Relaxed structures from a DFT study of N on Si's site at the Si core of the 90° Shockley partial in SiC (F-43m)

They can include metastable forms and reference structures, such as a clean host or a free molecule. Learned potentials proposed many of the starting structures, and made any amorphous part.

The defect in the dipole's cell (C288NSi287, charge -1), relaxed in r2SCAN:
576
Lattice="15.0888 -15.1411 0.0158 16.9147 15.1411 -0.0209 0 0 12.3218" pbc="T T T"
Si 17.464 -12.285 0.014
C 8.444 -7.876 0.013
C 20.929 -5.381 0.005
Si 22.702 -4.789 0.023
Si 6.612 -4.68 0.004
C 22.755 -2.902 0.023
C 27.848 -2.92 0.007
Si 2.882 -2.195 0.011
C 2.626 -0.308 0.035
Si 0.82 0.322 0.005
Si 6.117 0.373 0.041
C 16.272 2.209 -0.003
C 27.27 2.159 0.004
C 5.883 2.261 -0.003
Si 12.776 2.81 0.023
Si 29.046 2.833 -0.008
C 12.829 4.706 0.017
C 18.15 4.733 0.001
C 23.55 4.685 0.027
Si 14.606 5.345 0.006
Si 25.352 5.337 0.002
Si 9.349 5.37 0.003
Si 19.947 5.355 0.004
C 9.343 7.231 0.003
C 14.624 7.234 0.009
C 19.968 7.255 0.001
Si 11.105 7.841 0.024
Si 16.393 7.876 0.001
Si 21.759 7.894 0.004
C 11.084 9.708 0.049
C 16.361 9.768 -0.004
C 21.738 9.797 -0.006
Si 12.829 10.349 0.007
Si 18.128 10.406 -0.008
C 18.034 12.297 -0.015
Si 14.473 12.906 -0.017
C 11.002 2.153 0.134
Si 23.543 2.758 0.064
Si 24.525 -2.326 0.17
C 25.058 -0.501 0.606
N 10.635 0.767 0.71
Si 8.939 0.583 1.201
C 26.594 -0.494 1.315
C 9.407 -2.719 1.435
Si 11.297 -2.069 1.445
C 13.055 -12.934 1.545
Si 14.818 -12.294 1.55
C 14.74 -10.404 1.546
C 20.032 -10.365 1.536
Si 11.133 -9.797 1.548
Si 16.509 -9.769 1.547
C 11.132 -7.88 1.541
C 16.493 -7.883 1.541
C 21.777 -7.88 1.542
Si 12.93 -7.241 1.54
Si 18.264 -7.25 1.543
C 18.294 -5.369 1.539
C 7.553 -5.289 1.542
C 12.966 -5.34 1.532
Si 20.068 -4.753 1.544
Si 14.772 -4.721 1.534
Si 9.372 -4.645 1.497
C 20.151 -2.869 1.536
C 14.879 -2.834 1.533
Si 16.691 -2.203 1.529
C 22.173 -0.382 1.487
C 16.929 -0.318 1.517
C 11.592 -0.121 1.496
Si 18.753 0.31 1.494
Si 30.178 0.312 1.511
Si 13.427 0.36 1.501
C 3.265 2.23 1.537
C 18.958 2.199 1.526
C 8.439 2.348 1.495
Si 15.418 2.847 1.539
Si 20.791 2.804 1.531
Si 4.988 2.906 1.525
C 15.489 4.734 1.545
C 20.846 4.711 1.541
C 26.245 4.67 1.536
Si 6.699 5.403 1.516
Si 17.269 5.366 1.54
C 17.289 7.258 1.541
C 22.669 7.256 1.547
Si 19.071 7.892 1.539
C 13.715 9.745 1.55
C 19.044 9.789 1.535
Si 15.464 10.392 1.537
Si 20.826 10.435 1.533
C 15.374 12.279 1.524
Si 17.113 12.93 1.523
C 16.892 14.822 1.519
Si 23.549 -7.298 1.555
Si 7.547 -7.222 1.554
C 23.545 -5.448 1.56
Si 25.294 -4.842 1.626
C 3.833 -2.808 1.554
Si 21.925 -2.273 1.552
Si 26.968 -2.331 1.555
Si 5.624 -2.136 1.565
C 5.356 -0.25 1.618
Si 3.497 0.345 1.565
C 13.645 2.227 1.557
Si 26.271 2.731 1.55
Si 10.195 2.961 1.596
C 10.211 4.806 1.565
Si 22.654 5.332 1.565
Si 11.981 5.369 1.556
C 11.989 7.237 1.562
Si 13.746 7.866 1.55
C 25.266 -2.997 1.715
C 24.385 2.109 1.655
Si 23.921 0.232 1.868
C 9.11 -0.254 2.906
C 12.144 -2.741 3.041
Si 8.613 -2.084 3.013
C 29.282 -0.336 3.011
Si 21.339 0.267 3.016
Si 27.405 0.266 2.963
Si 7.574 2.957 3.034
C 15.718 -12.926 3.089
Si 17.469 -12.286 3.095
C 12.052 -10.419 3.085
C 17.397 -10.402 3.088
Si 13.836 -9.777 3.084
Si 19.152 -9.76 3.086
C 8.444 -7.877 3.092
C 13.825 -7.882 3.077
C 19.134 -7.887 3.083
Si 15.61 -7.252 3.079
Si 20.898 -7.274 3.084
Si 10.24 -7.219 3.077
C 15.648 -5.364 3.074
C 20.906 -5.416 3.085
C 10.258 -5.289 3.059
Si 22.672 -4.847 3.094
Si 12.075 -4.665 3.055
Si 17.433 -4.734 3.077
Si 6.658 -4.629 3.089
C 22.679 -3.021 3.088
C 27.851 -2.904 3.102
C 17.537 -2.848 3.071
C 6.651 -2.663 3.09
Si 2.874 -2.196 3.088
Si 14.009 -2.18 3.063
Si 19.325 -2.224 3.072
C 2.632 -0.305 3.088
C 14.234 -0.303 3.067
C 19.545 -0.336 3.05
Si 0.83 0.324 3.071
Si 16.072 0.323 3.06
Si 10.866 0.398 3.133
C 16.279 2.211 3.075
C 21.658 2.157 3.094
C 27.246 2.165 3.063
C 11.019 2.279 3.123
C 5.819 2.358 3.081
Si 18.08 2.838 3.07
Si 29.035 2.822 3.059
Si 12.79 2.864 3.096
C 12.848 4.743 3.095
C 18.156 4.734 3.077
C 23.547 4.684 3.126
C 7.575 4.811 3.058
Si 25.354 5.334 3.084
Si 9.337 5.408 3.095
Si 14.617 5.363 3.086
Si 19.954 5.358 3.081
C 14.631 7.246 3.088
C 9.337 7.259 3.093
C 19.977 7.265 3.079
Si 11.108 7.845 3.107
Si 16.397 7.882 3.082
Si 21.773 7.909 3.083
C 11.093 9.699 3.131
C 16.363 9.771 3.077
C 21.765 9.832 3.073
Si 12.829 10.356 3.095
Si 18.127 10.408 3.073
C 18.03 12.297 3.064
Si 14.469 12.916 3.056
Si 6.022 0.508 3.226
Si 23.532 2.759 3.183
Si 24.359 -2.349 3.267
C 23.847 -0.514 3.73
Si 8.113 0.522 4.257
C 22.306 -0.503 4.402
C 26.737 -0.38 4.548
C 13.041 -12.937 4.621
Si 14.812 -12.299 4.627
C 14.737 -10.409 4.625
C 20.029 -10.361 4.639
Si 11.151 -9.775 4.625
Si 16.506 -9.773 4.627
C 11.141 -7.867 4.615
C 16.491 -7.887 4.622
C 21.778 -7.877 4.629
Si 18.261 -7.254 4.623
Si 23.547 -7.282 4.649
Si 7.546 -7.226 4.633
Si 12.935 -7.235 4.611
C 18.29 -5.376 4.619
C 23.546 -5.427 4.65
C 7.552 -5.297 4.628
C 12.968 -5.334 4.595
Si 20.062 -4.767 4.622
Si 9.368 -4.653 4.614
Si 14.774 -4.721 4.608
C 20.138 -2.893 4.617
C 3.811 -2.83 4.623
C 14.879 -2.834 4.6
C 9.404 -2.726 4.609
Si 21.908 -2.331 4.611
Si 26.963 -2.273 4.632
Si 16.691 -2.203 4.607
Si 5.581 -2.142 4.628
Si 11.296 -2.134 4.63
C 16.922 -0.317 4.599
Si 13.426 0.341 4.637
Si 18.732 0.314 4.591
Si 30.158 0.31 4.571
C 3.254 2.23 4.627
C 13.64 2.223 4.629
C 18.946 2.205 4.613
C 8.438 2.332 4.567
Si 15.422 2.844 4.619
Si 20.772 2.819 4.619
Si 26.341 2.81 4.636
Si 4.979 2.911 4.631
Si 10.194 2.923 4.638
C 15.494 4.735 4.624
C 20.839 4.721 4.626
C 26.281 4.714 4.619
C 10.211 4.785 4.632
Si 22.647 5.343 4.647
Si 6.698 5.404 4.607
Si 11.983 5.373 4.638
Si 17.273 5.364 4.62
C 11.988 7.239 4.645
C 17.29 7.256 4.621
C 22.665 7.261 4.628
Si 13.749 7.867 4.63
Si 19.07 7.887 4.619
C 13.719 9.742 4.629
C 19.039 9.781 4.613
Si 15.465 10.396 4.616
Si 20.818 10.424 4.612
C 15.373 12.287 4.602
Si 17.115 12.932 4.602
C 16.895 14.825 4.585
Si 25.303 -4.828 4.687
C 25.281 -2.975 4.74
C 5.167 -0.281 4.688
C 11.575 -0.258 4.698
Si 3.425 0.336 4.651
C 24.559 2.143 4.74
Si 24.99 0.259 4.953
C 7.83 -0.281 5.962
Si 21.511 0.259 6.044
C 10.274 -5.325 6.14
Si 12.094 -4.709 6.145
C 12.198 -2.824 6.131
C 17.537 -2.843 6.149
Si 14.034 -2.195 6.147
Si 19.334 -2.22 6.147
Si 8.326 -2.134 6.09
C 14.302 -0.313 6.144
C 19.632 -0.337 6.092
C 29.366 -0.338 6.127
Si 16.092 0.321 6.141
Si 27.571 0.264 6.082
C 21.689 2.158 6.136
Si 7.59 2.935 6.119
C 7.578 4.793 6.142
C 18.034 12.299 6.146
Si 14.474 12.908 6.144
C 15.711 -12.926 6.172
Si 17.461 -12.285 6.177
C 12.056 -10.413 6.167
C 17.396 -10.397 6.171
Si 13.838 -9.774 6.164
Si 19.15 -9.743 6.17
C 8.444 -7.879 6.173
C 13.824 -7.88 6.154
C 19.138 -7.869 6.166
Si 15.609 -7.25 6.159
Si 20.908 -7.254 6.169
Si 10.243 -7.234 6.158
C 15.645 -5.361 6.153
C 20.929 -5.381 6.169
Si 22.702 -4.79 6.189
Si 6.604 -4.691 6.169
Si 17.431 -4.731 6.156
C 22.755 -2.903 6.186
C 27.849 -2.917 6.169
C 6.527 -2.801 6.163
Si 2.879 -2.194 6.173
C 2.621 -0.307 6.199
Si 0.817 0.322 6.168
Si 6.059 0.36 6.185
C 16.28 2.211 6.158
C 27.27 2.159 6.165
C 5.875 2.257 6.154
C 11.072 2.353 6.175
Si 18.078 2.841 6.155
Si 23.543 2.758 6.224
Si 29.046 2.832 6.153
Si 12.825 2.896 6.172
C 18.154 4.734 6.162
C 23.549 4.684 6.188
C 12.868 4.766 6.174
Si 25.352 5.335 6.163
Si 9.344 5.389 6.171
Si 14.629 5.376 6.168
Si 19.949 5.355 6.165
C 9.34 7.244 6.171
C 14.638 7.255 6.169
C 19.967 7.254 6.162
Si 11.105 7.85 6.188
Si 16.401 7.887 6.162
Si 21.757 7.89 6.166
C 11.084 9.714 6.212
C 16.365 9.775 6.157
C 21.733 9.791 6.155
Si 12.83 10.354 6.168
Si 18.13 10.41 6.153
Si 24.525 -2.326 6.333
Si 10.917 0.505 6.295
C 25.059 -0.501 6.767
Si 8.827 0.503 7.336
C 26.594 -0.494 7.477
C 9.414 -2.734 7.596
C 22.171 -0.381 7.647
C 8.45 2.317 7.638
C 13.055 -12.934 7.708
Si 14.818 -12.294 7.712
C 14.739 -10.404 7.707
C 20.033 -10.369 7.7
Si 11.132 -9.8 7.709
Si 16.507 -9.769 7.709
C 11.131 -7.886 7.701
C 16.491 -7.882 7.702
C 21.777 -7.884 7.707
Si 12.933 -7.253 7.697
Si 23.55 -7.304 7.727
Si 7.546 -7.227 7.716
Si 18.261 -7.249 7.705
C 23.545 -5.452 7.728
C 12.971 -5.362 7.686
C 18.292 -5.367 7.7
C 7.552 -5.296 7.703
Si 20.066 -4.752 7.706
Si 9.372 -4.656 7.661
Si 14.771 -4.726 7.694
C 20.149 -2.868 7.697
C 3.828 -2.813 7.715
C 14.882 -2.837 7.692
Si 21.924 -2.273 7.714
Si 26.968 -2.331 7.717
Si 11.353 -2.152 7.668
Si 16.694 -2.202 7.69
Si 5.617 -2.144 7.73
C 11.765 -0.305 7.698
C 16.95 -0.317 7.671
Si 3.494 0.343 7.732
Si 13.508 0.319 7.709
Si 18.762 0.31 7.652
Si 30.179 0.313 7.674
C 3.264 2.228 7.699
C 13.649 2.217 7.705
C 18.961 2.2 7.688
Si 26.27 2.729 7.712
Si 15.422 2.845 7.704
Si 20.792 2.805 7.693
Si 4.989 2.899 7.689
Si 10.206 2.935 7.712
C 15.495 4.735 7.706
C 20.846 4.71 7.703
C 26.244 4.668 7.697
C 10.221 4.788 7.718
Si 22.653 5.331 7.727
Si 6.7 5.399 7.682
Si 11.989 5.373 7.716
Si 17.272 5.366 7.703
C 11.99 7.239 7.723
C 17.291 7.259 7.703
C 22.668 7.254 7.708
Si 13.748 7.869 7.712
Si 19.071 7.891 7.701
C 13.716 9.748 7.711
C 19.042 9.787 7.696
Si 15.465 10.394 7.698
Si 20.824 10.432 7.695
C 15.374 12.28 7.686
Si 17.114 12.93 7.686
C 16.895 14.822 7.684
Si 25.294 -4.843 7.791
C 5.346 -0.257 7.784
C 24.384 2.108 7.816
C 25.266 -2.998 7.878
Si 23.919 0.232 8.028
C 9.114 -0.282 9.046
Si 27.404 0.265 9.124
C 12.051 -10.42 9.247
C 17.397 -10.402 9.25
Si 13.835 -9.778 9.246
Si 19.152 -9.761 9.247
C 13.824 -7.886 9.24
C 19.132 -7.888 9.245
Si 15.607 -7.252 9.241
Si 20.896 -7.274 9.246
Si 10.238 -7.225 9.239
C 15.645 -5.363 9.236
C 20.904 -5.416 9.246
C 10.258 -5.306 9.221
Si 12.085 -4.707 9.225
Si 17.429 -4.732 9.239
C 12.171 -2.839 9.219
C 17.534 -2.845 9.234
C 6.649 -2.672 9.248
Si 14.015 -2.18 9.235
Si 19.323 -2.222 9.234
Si 8.62 -2.1 9.177
C 14.331 -0.304 9.247
C 19.547 -0.334 9.213
C 29.282 -0.337 9.173
Si 0.835 0.323 9.237
Si 16.107 0.319 9.231
Si 21.339 0.268 9.178
C 11.018 2.212 9.228
C 16.284 2.21 9.24
C 27.245 2.164 9.225
C 5.83 2.343 9.239
Si 12.784 2.835 9.249
Si 18.08 2.839 9.234
Si 29.035 2.821 9.221
Si 7.586 2.939 9.189
C 18.157 4.734 9.241
C 7.582 4.795 9.216
Si 25.352 5.332 9.245
Si 14.613 5.354 9.247
Si 19.953 5.358 9.243
C 14.628 7.239 9.248
C 19.976 7.264 9.241
Si 16.394 7.879 9.243
Si 21.772 7.907 9.244
C 16.361 9.768 9.238
C 21.764 9.83 9.234
Si 18.127 10.406 9.235
C 18.031 12.296 9.226
Si 14.468 12.914 9.218
C 15.72 -12.926 9.252
Si 17.471 -12.287 9.258
C 8.442 -7.883 9.253
Si 22.67 -4.849 9.257
Si 6.657 -4.633 9.25
C 22.677 -3.021 9.25
C 27.851 -2.907 9.264
Si 2.875 -2.197 9.251
C 2.641 -0.306 9.26
Si 10.924 0.302 9.252
C 21.658 2.157 9.256
Si 23.532 2.758 9.345
C 12.845 4.724 9.251
C 23.546 4.683 9.288
Si 9.353 5.363 9.266
C 9.344 7.229 9.262
Si 11.109 7.833 9.272
C 11.093 9.691 9.295
Si 12.828 10.352 9.258
Si 24.358 -2.35 9.429
Si 6.049 0.493 9.39
C 23.845 -0.515 9.892
Si 8.161 0.499 10.424
C 22.305 -0.503 10.564
C 26.736 -0.382 10.709
C 11.693 -0.331 10.712
Si 30.158 0.309 10.732
C 8.431 2.312 10.723
C 16.894 14.823 10.747
C 13.041 -12.938 10.783
Si 14.812 -12.299 10.789
C 14.736 -10.408 10.788
C 20.032 -10.365 10.797
Si 11.151 -9.776 10.787
Si 16.506 -9.773 10.788
C 11.141 -7.87 10.779
C 16.489 -7.886 10.783
C 21.778 -7.881 10.786
Si 18.259 -7.253 10.783
Si 23.55 -7.292 10.807
Si 7.546 -7.225 10.794
Si 12.936 -7.24 10.779
C 18.288 -5.375 10.78
C 23.546 -5.434 10.808
C 7.554 -5.297 10.788
C 12.971 -5.349 10.771
Si 20.06 -4.766 10.783
Si 25.303 -4.832 10.847
Si 14.771 -4.721 10.775
Si 9.374 -4.646 10.772
C 20.136 -2.892 10.778
C 3.816 -2.828 10.785
C 14.882 -2.835 10.772
C 9.414 -2.731 10.767
Si 21.906 -2.33 10.771
Si 26.962 -2.275 10.793
Si 16.691 -2.2 10.773
Si 5.591 -2.144 10.789
Si 11.335 -2.092 10.776
C 16.939 -0.317 10.776
Si 3.449 0.335 10.82
Si 13.387 0.301 10.783
Si 18.736 0.314 10.76
C 3.263 2.228 10.789
C 13.621 2.204 10.792
C 18.947 2.205 10.777
Si 10.207 2.781 10.807
Si 15.401 2.833 10.78
Si 20.772 2.819 10.781
Si 26.34 2.809 10.797
Si 4.99 2.906 10.789
C 10.226 4.694 10.812
C 15.485 4.726 10.786
C 20.839 4.721 10.787
C 26.28 4.713 10.781
Si 11.976 5.336 10.799
Si 22.646 5.344 10.808
Si 6.702 5.399 10.763
Si 17.266 5.359 10.782
C 11.985 7.214 10.807
C 17.287 7.252 10.782
C 22.665 7.261 10.789
Si 13.743 7.853 10.791
Si 19.068 7.886 10.781
C 13.716 9.732 10.791
C 19.039 9.78 10.774
Si 15.462 10.391 10.777
Si 20.82 10.425 10.773
C 15.372 12.283 10.764
Si 17.114 12.93 10.764
C 25.28 -2.978 10.901
C 5.206 -0.28 10.87
C 24.558 2.142 10.901
Si 24.989 0.259 11.114
Si 8.355 -2.117 12.246
C 7.952 -0.244 12.171
Si 21.511 0.259 12.208
Si 27.57 0.264 12.242
C 15.713 -12.926 12.332
C 12.055 -10.412 12.329
C 17.397 -10.397 12.33
Si 13.838 -9.773 12.329
Si 19.151 -9.743 12.327
C 13.824 -7.879 12.323
C 19.138 -7.869 12.325
Si 20.908 -7.255 12.325
Si 10.243 -7.229 12.319
Si 15.609 -7.249 12.323
C 15.645 -5.361 12.318
C 10.274 -5.319 12.303
Si 12.09 -4.691 12.308
Si 17.431 -4.731 12.319
C 6.545 -2.784 12.323
C 12.194 -2.809 12.301
C 17.538 -2.844 12.315
Si 14.023 -2.183 12.308
Si 19.334 -2.221 12.31
C 14.284 -0.309 12.315
C 19.633 -0.338 12.26
C 29.364 -0.34 12.287
Si 16.073 0.319 12.304
C 21.69 2.158 12.297
Si 18.071 2.84 12.314
Si 7.595 2.941 12.279
C 7.579 4.794 12.298
